Calculated properties

* Mg6SbPN2 (P4/mmm), carriers: electrons: a model fitted to full electron-phonon transport (PBEsol, on bands fitted to HSE06's) maximum n-type power factor (direction-averaged, from a model fitted to full matrix elements) 26 μW/(cm K²)
* Pb2SeBr2 (P-3m1), carriers: electrons: a model fitted to full electron-phonon transport (PBEsol, on bands fitted to HSE06's, with spin-orbit coupling) maximum n-type power factor (direction-averaged, from a model fitted to full matrix elements) 3.3 μW/(cm K²)
* LiBaP (P63/mmc), carriers: electrons: a model fitted to full electron-phonon transport (PBEsol, on bands fitted to HSE06's) maximum n-type power factor (direction-averaged, from a model fitted to full matrix elements) 14 μW/(cm K²)
* KNbSe2 (P6_3/mmc): a model fitted to full electron-phonon transport (PBEsol, on bands fitted to HSE06's, with spin-orbit coupling) maximum n-type power factor (direction-averaged, from a model fitted to full matrix elements) 44 μW/(cm K²)
* TlSmSe2 (R-3m), carriers: both: a model fitted to full electron-phonon transport (PBEsol, on bands fitted to HSE06's) maximum n-type power factor (direction-averaged, from a model fitted to full matrix elements) 15 μW/(cm K²), peak directionally averaged thermoelectric power factor for holes, predicted by a model fit to full matrix elements 3.5 μW/(cm K²)
* nordenskiöldine (CaSn(BO3)2), carriers: electrons: a model fitted to full electron-phonon transport (PBEsol, on bands fitted to HSE06's) maximum n-type power factor (direction-averaged, from a model fitted to full matrix elements) 2.5 μW/(cm K²)
* barium zinc oxide (P3_121), carriers: electrons: a model fitted to full electron-phonon transport (PBEsol, on bands fitted to HSE06's) maximum n-type power factor (direction-averaged, from a model fitted to full matrix elements) 1.8 μW/(cm K²)
* K3Au3Sb2 (R-3m), carriers: electrons: a model fitted to full electron-phonon transport (PBEsol, on bands fitted to HSE06's, with spin-orbit coupling) maximum n-type power factor (direction-averaged, from a model fitted to full matrix elements) 12 μW/(cm K²)
* NaSmSe2 (R-3m): a model fitted to full electron-phonon transport (PBEsol, on bands fitted to HSE06's) maximum n-type power factor (direction-averaged, from a model fitted to full matrix elements) 9.5 μW/(cm K²), peak directionally averaged thermoelectric power factor for holes, predicted by a model fit to full matrix elements 11 μW/(cm K²)
* NaLiTe (P4/nmm), carriers: electrons: a model fitted to full electron-phonon transport (PBEsol, on bands fitted to HSE06's, with spin-orbit coupling) maximum n-type power factor (direction-averaged, from a model fitted to full matrix elements) 5.5 μW/(cm K²)
* 6R-lead diiodide, carriers: electrons: a model fitted to full electron-phonon transport (PBEsol, on bands fitted to HSE06's, with spin-orbit coupling) maximum n-type power factor (direction-averaged, from a model fitted to full matrix elements) 3.1 μW/(cm K²)
* K2AuSb (Cmcm), carriers: electrons: a model fitted to full electron-phonon transport (PBEsol, on bands fitted to HSE06's, with spin-orbit coupling) maximum n-type power factor (direction-averaged, from a model fitted to full matrix elements) 7.2 μW/(cm K²)
* 2H-LiTaSe2 (P63/mmc), carriers: electrons: a model fitted to full electron-phonon transport (PBEsol, on bands fitted to HSE06's, with spin-orbit coupling) maximum n-type power factor (direction-averaged, from a model fitted to full matrix elements) 32 μW/(cm K²)